Computed values

regular Si-Si bond near the SiO2/Si(001) interface, 0.2 Å into the amorphous SiO2 from interface 2, total charge 0, reaction: Si-Si + H2 → Si-H + H-Si | RPBE (remark: one path at one site in one model; not checked against measurements) | initial-state energy relative to the isolated neutral site and gas-phase H2 0.68 eV | formation energy of the final state from the neutral site and gas-phase H2 1.04 eV
wurtzite AlN with In on 4.17% of the cation sites, stress-free, one quasi-random Al46In2N48 cell, lowest unconstrained path found for polarization reversal in 48 formula units | HSE06 on r2SCAN+rVV10 geometries (remark: not checked against measurements) | ferroelectric switching energy barrier 86.5 meV per formula unit
dissociation of InF(OH) into In(OH) and F in the gas phase | PBE0-D3(BJ)//ωB97X-D3(BJ) (remark: not checked against measurements) | D_0 2.83 eV
Sn4 cluster adsorbed on monolayer WSe2, lowest form found, unreacted with the surface | rev-vdW-DF2 (remark: the same calculation in r2SCAN+rVV10 missed its lab check; the program warned about an electronic state; a cluster changed between flat and heaped in this method; the flat form isn't level) | mean adsorption energy per atom relative to free atoms (positive = exothermic) 2.50 eV